Simulation summary

formula  symmetry  system  functional  remark  result
non-crystalline In–Ga–Zn oxide with [In]:[Ga]:[Zn] = 1:3:2  -  O atom (neighbours Ga at 1.88 Å (which has 5 O), Ga at 2.10 Å (5 O), In at 2.27 Å (6 O), In at 2.36 Å (4 O); 1.99 Å from the defect) at an O vacancy holding one H (charge -1; as H on metal; the missing O was bonded to 1 In, 1 Ga and 2 Zn; nearest metals Ga at 1.5 Å, Zn at 1.9 Å, Zn at 2.6 Å, In at 2.7 Å and Ga at 3.6 Å)  LAK on r2SCAN geometries  such values missed their lab check; a learned potential made the glass; it may ionize in a larger cell; metals trap two of the electrons, and in HSE06 such forms are almost never as stable as charge +1  ¹⁷O quadrupolar coupling constant C_Q -3.20 MHz; quadrupole asymmetry parameter η 0.49
intermetallic LiRhSn4  I4/mcm  r2SCAN-optimized geometry  r2SCAN + Boltzmann transport with a constant mean free path  not checked against measurements  transverse ordinary magnetoresistance Δρ/ρ0 (three-axis mean, B × mean free path = 100 T·nm) 5.4 %; transverse ordinary magnetoresistance Δρ/ρ0 (three-axis mean, B × mean free path = 1000 T·nm) 140 %; ordinary (orbital) longitudinal magnetoresistance averaged over three axes at a field–mean-free-path product of 100 T nm 2.9 %; ordinary (orbital) longitudinal magnetoresistance averaged over three axes at a field–mean-free-path product of 1000 T nm 33 %
InGaZnO4 (amorphous, 6.9 surface OH per nm²)  -  surface In atom (bonded to 4 O; 4.3 Å below the adsorbate-free surface's top heavy atom) beside the adsorbed product of the step O-H* + O-GaMe2* → (O)2GaMe* + CH4 (earlier: GaMe3 binds at O-H and loses Me as CH4), θ = 0.86 nm⁻²  HSE06 ΔSCF on r2SCAN+rVV10 geometries  its lab check passed, but had no case like this; one small patch, and a learned potential made the glass; the surface is metastable, as it has a lower form; the product may have lower forms  ΔBE(In 3d5/2) vs. the substrate peak 0.35 eV
HN(CH3)2* → CH3NHCH2* + H* step on the Ni-terminated δ-Ni2Si(100) slab (axes b < a < c)  -  -  optB88-vdW//rev-vdW-DF2  the same calculation in rev-vdW-DF2 missed its lab check  energy barrier for the surface reaction from the adsorbed initial state 1.13 eV; ETS − E(gas-phase reactant) -0.43 eV
corundum-type Ga2O3  -  Cr atom occupying a Ga lattice site (CrGa)  DFT-r2SCAN  -  Cr–O nearest-neighbour bond length for charge 0 1.96 Å; magnitude of the Cr displacement from its lattice site for defect charge 0 0.09 Å
normal-density amorphous SiO2 generated by bond switching  -  one He atom  r2SCAN on r2SCAN+rVV10 geometries  the same calculation in r2SCAN+rVV10 missed its lab check on average over such films; the glass is a bond-switching model  median permeation barrier over 5 cells (highest point on the lowest-barrier path through the glass, relative to the free gas) 0.14 eV; diffusion energy barrier ΔE_diff (top of the easiest pathway through the glass, with the lowest-energy site as zero), median value for 5 cells 0.14 eV
non-crystalline In–Ga–Zn oxide with [In]:[Ga]:[Zn] = 3:1:1  -  Ga atom (bonded to 6 O; 4.00 Å from the defect) at an O vacancy holding one H (charge +1; as H on metal; the missing O was bonded to 2 In and 1 Zn; nearest metals In at 1.8 Å, Zn at 1.9 Å, In at 2.1 Å, In at 3.3 Å and Zn at 3.4 Å)  HSE06 on r2SCAN geometries  such values missed their lab check; a learned potential made the glass; includes a lasting rearrangement of the glass  ⁷¹Ga C_Q -26.8 MHz
a-HfO2 with an OH site density of 6.7 sites/nm²  -  inhibitor layer of imidazole (bound by imidazole + OH* → C3H3N2* + H2O), surface cell area 1.19 nm²  HSE06-D3(BJ)//r2SCAN+rVV10  r2SCAN+rVV10 missed its lab check on layers' densities and losses; one patch of a glass that a learned potential made; the full layer is unfavourable at 200 °C and 100 Pa  differential reaction energy per molecule between coverages of 2.5 and 3.3 nm⁻² 0.41 eV; differential reaction energy per molecule between coverages of 3.3 and 4.2 nm⁻² 0.72 eV
intermetallic BaCuBi  P63/mmc  r2SCAN-optimized geometry  r2SCAN with spin–orbit coupling  without dispersion, so weakly bound layers or chains may lie too far apart; its Fermi surface is small, so slight doping could change this greatly; it has a gap, or nearly one, in some functional, so may be no metal  resistivity–mean free path product for transport along a, constant-λ approximation 252 ×10⁻¹⁶ Ω m²; product of bulk resistivity and electron mean free path for current along c, with constant mean free path 742 ×10⁻¹⁶ Ω m²; ρλ product (constant mean free path, from the direction-averaged conductivity) 323 ×10⁻¹⁶ Ω m²
NiSi (nickel silicide)  Pnma  Pt atom occupying a Si lattice site (PtSi), chemical potentials bounded by the elemental phases or spontaneous vacancy formation, competing compounds not considered  PBEsol on r2SCAN geometries  not checked against measurements; may not be converged with the cell's size  dissolution energy of Pt from bulk Pt (Ni-rich) 0.32 eV; dissolution energy of Pt from bulk Pt (Si-rich) 1.51 eV
wurtzite AlN with Ga on 8.33% of the cation sites and Lu on 8.33% of the cation sites  -  stress-free, one quasi-random Al40Ga4Lu4N48 cell  r2SCAN+rVV10  -  mean atomic charge of Al from Bader analysis 2.50 e; mean atomic charge of Ga from Bader analysis 1.64 e; mean atomic charge of Lu from Bader analysis 1.91 e; mean atomic charge of N from Bader analysis -2.38 e
gas-phase dissociative electron attachment e⁻ + C5Me5H → C5Me5 + H⁻  -  parent molecule: pentamethylcyclopentadiene  ωB97M-V//ωB97X-D3(BJ)  not checked against measurements  0 K thermochemical threshold energy 2.52 eV
dissociation of NbOCl2 into NbCl2 and O in the gas phase  -  -  B2GP-PLYP-D3(BJ)//ωB97X-D3(BJ)  not checked against measurements  ΔE_diss(0 K) 7.52 eV
hydroxylated monoclinic ZrO2(-111), with 4.5 bridging OH per nm², carrying the product of O-H* + Ru(EtCp)2 → O-Ru(EtCp)* + EtCpH  -  reaction Ru(EtCp)* + H2 → RuH* + EtCpH, 1.33 nm² cell  HSE06-D3(BJ)//r2SCAN+rVV10  not checked against measurements; the precursor's own reaction is doubtful  reaction energy to the adsorbed products, relative to the separated reactants -0.20 eV; ΔE_rxn (separated reactants → separated products) 2.67 eV; ΔE_des (gaseous product) 2.87 eV
OSG network (SiCOH) of composition Si32C16O48H32 whose bridging units are 25% CH2  -  reaction Si-C + HF → Si-F + H-C of one molecule with one Si-C bond, scission of one 1.87 Å bond chosen for its low-energy product, with 2 O and 2 C around the attacked silicon and 2 H and 2 Si around the leaving carbon, whose other bonds lie 107°, 111° and 116° from it  r2SCAN+rVV10  not checked against measurements; the glass is a bond-switching model  insertion energy of the intact molecule from the gas phase to a site beside the bond in the empty glass -0.54 eV
an O vacancy holding one H in amorphous In-Ga-Zn oxide (In:Ga:Zn = 1:3:6)  -  charge -1, with H bonded to Ga at 1.56 Å, and 2.71 Å from the nearest O  DFT-r2SCAN  a learned potential made the glass; this method's wavenumbers just missed their lab check  highest-frequency H vibrational mode (harmonic) 1913 cm-1; Bader charge of H -0.40 e
2H-AlN  -  Se atom occupying a N lattice site (SeN), charge state +1, free-carrier scattering neglected, defect concentration 1 × 10²⁰ cm⁻³  HSE06 (partly with r2SCAN force constants) + T-matrix and Boltzmann transport  the same calculation in r2SCAN missed its lab check on dopants that give free carriers  average phonon-defect scattering rate at 2 THz due to the mass difference only 0.82 ns⁻¹; average phonon-defect scattering rate at 3 THz due to the mass difference only 5.6 ns⁻¹; average phonon-defect scattering rate at 4 THz due to the mass difference only 30 ns⁻¹; average phonon-defect scattering rate at 6 THz due to the mass difference only 200 ns⁻¹; average phonon-defect scattering rate at 8 THz due to the mass difference only 60 ns⁻¹; average phonon-defect scattering rate at 12 THz due to the mass difference only 89 ns⁻¹
the gas-phase dissociative ionization e⁻ + BeCl → Be + Cl⁺ + 2 e⁻  -  -  r2SCAN-D4//ωB97X-D3(BJ)  not checked against measurements  0 K thermochemical threshold energy 17.37 eV
Yb-doped tetragonal (P42/nmc) HfO2 with Yb on 6.25% of cation sites and compensating vacancies on 1.56% of O sites  -  fully relaxed Hf30Yb2O63 supercell, one special quasi-random structure  r2SCAN+rVV10  -  Born effective charge Z* of Yb (average) 3.93 e; Born effective charge Z* of Hf (average) 5.25 e; Born effective charge Z* of O (average) -2.63 e
Si(001)-(2×1):H surface with SB steps of the rebonded type, bare only at the reaction site  -  reaction SiH2Cl2(g) → SiH2Cl* + Cl* (dissociative adsorption; SiH2Cl goes to the Ge atom and Cl to the Si atom) at two neighbouring rebonded atoms at a step's foot (bare Si and bare Ge), 4.73 nm² supercell  transition-state theory on rev-vdW-DF2//r2SCAN+rVV10  r2SCAN+rVV10 missed its lab check on barriers; a barrierless path may exist  log10 k (s⁻¹) for barrier crossing from the adsorbed state, 1000 °C 11.5
Ru(CH2CHCHCH2)(CO)3 (g) + 2 N2H4 (g) = Ru (s) + 4 HCN (g) + 3 CO (g) + 5 H2 (g)  -  -  optB88-vdW//rev-vdW-DF2  this method missed its lab check, putting depositions too far uphill  electronic reaction energy ΔEr 6.60 eV; reaction Gibbs energy at 200 °C with all gaseous species at partial pressures of 1 bar -0.87 eV; reaction Gibbs energy at 300 °C with all gaseous species at partial pressures of 1 bar -2.12 eV; reaction Gibbs energy at 400 °C with all gaseous species at partial pressures of 1 bar -3.38 eV
gaseous Mg(thd)2  -  name: bis(2,2,6,6-tetramethyl-3,5-heptanedionato)magnesium  binary-encounter-Bethe (BEB) theory on Hartree-Fock orbitals with an ωB97M-V threshold  not checked against measurements  electron-impact total ionization cross section (TICS) at 10 eV 0.701 Å²; electron-impact total ionization cross section (TICS) at 12 eV 1.62 Å²; electron-impact total ionization cross section (TICS) at 15 eV 5.52 Å²; electron-impact total ionization cross section (TICS) at 20 eV 17.7 Å²; electron-impact total ionization cross section (TICS) at 30 eV 37.2 Å²; electron-impact total ionization cross section (TICS) at 50 eV 54.6 Å²
tetragonal (P42/nmc) ZrO2 doped with 12.5 cation% Ge clustered on neighboring cation sites  -  σ = 0, Zr28Ge4O64 supercell  DFT-r2SCAN  the same calculation in r2SCAN+rVV10 missed its lab check  ΔE relative to the polar Pca2_1 phase -2.9 meV per formula unit
OsAl  Pm-3m  r2SCAN structure  LAK  -  areal ballistic conductance for transport normal to the (001) plane 1.25 ×10¹⁵ S/m²; areal ballistic conductance for transport normal to the (110) plane 1.34 ×10¹⁵ S/m²; areal ballistic conductance for transport normal to the (111) plane 1.36 ×10¹⁵ S/m²